{"compound": "Tl2Ta2O7", "space_group": "Fd-3m", "method": "r2SCAN", "energy of formation [eV/atom]": -2.27}